Within r2SCAN+rVV10, the reaction C6H9* + H2O → BuCCH + OH* at a full inhibitor layer of 1-hexyne (bound by BuCCH + OH* → C6H9* + H2O; 5.0 per nm²) on amorphous HfO2 with 6.7 OH per nm² (1.19 nm² cell) (remark: one patch of a glass that a learned potential made; other bonds change too; the reference surface relaxed to a lower form) is found to have a Bader charge of the reacting Hf atom at the transition state of 2.72 e, a Bader charge of the reacting C atom at the transition state of -0.09 e, a Bader charge of the reacting O atom at the transition state of -1.23 e and a Bader charge of the reacting H atom at the transition state of 0.45 e.